Relaxed structures from a DFT study of the reaction AlH(CH3)2* → AlH(CH3)* + CH3* on Al-terminated RuAl(100) precovered with 3.1 (Cp) per nm²

They can include metastable forms and reference structures, such as a clean host or a free molecule. Learned potentials proposed many of the starting structures, and made any amorphous part.

A slab (Al72C25H25Ru54), relaxed in rev-vdW-DF2 with the first 72 atoms held:
176
Lattice="12.6974 0 0 0 12.6974 0 0 0 27.5" pbc="T T F"
Al 0 0 6
Al 4.233 0 6
Al 8.465 0 6
Al 2.116 2.116 6
Al 6.349 2.116 6
Al 10.581 2.116 6
Al 0 4.233 6
Al 4.233 4.233 6
Al 8.465 4.233 6
Al 2.116 6.349 6
Al 6.349 6.349 6
Al 10.581 6.349 6
Al 0 8.465 6
Al 4.233 8.465 6
Al 8.465 8.465 6
Al 2.116 10.581 6
Al 6.349 10.581 6
Al 10.581 10.581 6
Ru 2.116 0 7.496
Ru 6.349 0 7.496
Ru 10.581 0 7.496
Ru 0 2.116 7.496
Ru 4.233 2.116 7.496
Ru 8.465 2.116 7.496
Ru 2.116 4.233 7.496
Ru 6.349 4.233 7.496
Ru 10.581 4.233 7.496
Ru 0 6.349 7.496
Ru 4.233 6.349 7.496
Ru 8.465 6.349 7.496
Ru 2.116 8.465 7.496
Ru 6.349 8.465 7.496
Ru 10.581 8.465 7.496
Ru 0 10.581 7.496
Ru 4.233 10.581 7.496
Ru 8.465 10.581 7.496
Al 0 0 8.993
Al 4.233 0 8.993
Al 8.465 0 8.993
Al 2.116 2.116 8.993
Al 6.349 2.116 8.993
Al 10.581 2.116 8.993
Al 0 4.233 8.993
Al 4.233 4.233 8.993
Al 8.465 4.233 8.993
Al 2.116 6.349 8.993
Al 6.349 6.349 8.993
Al 10.581 6.349 8.993
Al 0 8.465 8.993
Al 4.233 8.465 8.993
Al 8.465 8.465 8.993
Al 2.116 10.581 8.993
Al 6.349 10.581 8.993
Al 10.581 10.581 8.993
Ru 2.116 0 10.489
Ru 6.349 0 10.489
Ru 10.581 0 10.489
Ru 0 2.116 10.489
Ru 4.233 2.116 10.489
Ru 8.465 2.116 10.489
Ru 2.116 4.233 10.489
Ru 6.349 4.233 10.489
Ru 10.581 4.233 10.489
Ru 0 6.349 10.489
Ru 4.233 6.349 10.489
Ru 8.465 6.349 10.489
Ru 2.116 8.465 10.489
Ru 6.349 8.465 10.489
Ru 10.581 8.465 10.489
Ru 0 10.581 10.489
Ru 4.233 10.581 10.489
Ru 8.465 10.581 10.489
Al 8.467 0.012 11.961
Al 2.119 2.134 11.963
Al 6.343 2.104 11.965
Al 10.583 2.114 11.969
Al 4.224 4.242 11.967
Al 8.473 4.247 11.979
Al 12.695 4.214 11.967
Al 2.129 6.339 11.96
Al 10.556 6.346 11.97
Al 6.361 6.357 11.979
Al 8.455 8.437 11.975
Al 0.005 8.484 11.961
Al 4.242 8.463 11.978
Al 2.108 10.577 11.961
Al 6.339 10.582 11.964
Al 10.6 10.58 11.966
Al 4.242 12.692 11.961
Al 12.684 12.693 11.97
Ru 12.681 6.337 13.443
Ru 8.484 10.573 13.444
Ru 2.095 0.024 13.462
Ru 0.019 2.123 13.531
Ru 4.232 2.116 13.527
Ru 8.444 2.114 13.516
Ru 6.369 4.216 13.48
Ru 10.554 4.244 13.53
Ru 4.222 6.379 13.55
Ru 2.141 8.468 13.52
Ru 10.579 8.457 13.51
Ru 4.237 10.556 13.535
Ru 10.609 12.678 13.539
Ru 6.346 0.021 13.561
Ru 2.111 4.205 13.562
Ru 8.499 6.354 13.615
Ru 6.337 8.462 13.559
Ru 12.668 10.586 13.568
Al 10.579 2.112 14.728
Al 2.105 10.622 14.745
Al 4.266 4.247 14.76
Al 12.671 4.278 14.834
Al 2.062 6.34 14.764
Al 6.352 6.322 14.787
Al 0.011 8.427 14.758
Al 8.471 8.525 14.847
Al 6.391 10.588 14.776
Al 8.485 12.645 14.775
Al 4.189 12.68 14.759
Al 0.046 0.007 14.917
Al 2.135 2.072 14.903
Al 6.329 2.152 14.903
Al 8.423 4.221 14.93
Al 10.656 6.355 14.932
Al 10.531 10.558 14.924
Al 4.257 8.48 15.046
H 2.776 8.569 16.888
C 3.852 8.516 17.121
C 10.172 10.473 17.139
C 0.482 0.094 17.249
C 0.806 1.48 17.245
H 8.34 1.784 17.199
H 0.085 2.291 17.221
C 7.652 2.625 17.233
C 8.027 4.002 17.24
C 11.131 6.164 17.173
C 9.318 9.311 17.239
C 2.211 1.619 17.304
C 6.246 2.537 17.31
H 11.297 3.922 17.286
C 11.803 4.886 17.25
H 9.667 8.284 17.304
C 12.139 7.156 17.433
C 8 9.738 17.431
H 11.232 10.454 17.41
C 9.319 11.61 17.376
C 2.759 0.3 17.476
H 5.682 1.619 17.479
H 2.75 2.55 17.487
C 5.746 3.874 17.492
H 9.031 4.353 17.487
C 6.821 4.755 17.465
C 0.472 5.116 17.469
H 4.069 6.296 17.523
H 10.08 6.285 17.452
C 8 11.164 17.515
C 1.715 12.078 17.456
H 12.186 12.402 17.479
H 9.672 12.634 17.498
H 1.236 4.354 17.616
H 6.764 5.835 17.606
C 0.68 6.523 17.569
H 11.954 8.221 17.573
H 7.131 9.098 17.563
H 1.806 11.002 17.618
H 3.811 0.077 17.654
H 4.702 4.14 17.669
H 4.215 10.681 17.687
H 7.127 11.787 17.71
H 1.626 7.006 17.806
C 4.329 7.315 17.808
C 4.402 9.63 17.895
C 5.149 7.691 18.85
C 5.18 9.128 18.912
H 5.685 7.02 19.52
H 5.753 9.713 19.631
